When the band of the O-H stretch of weakly hydrogen-bonded OH bonded to Si (the lower in wavenumber of 2 such; 2 modes per cell) at the reacting site before the step O-H* + HfCp(NMe2)3 → O-Hf(C5H5)(NMe2)2* + HNMe2 on hydroxylated α-cristobalite SiO$_2$(101) (single silanols, 4.9 OH/nm²) (1.6 nm² cell) is calculated with rev-vdW-DF2, the mean length of the stretching bonds is 0.981 Å.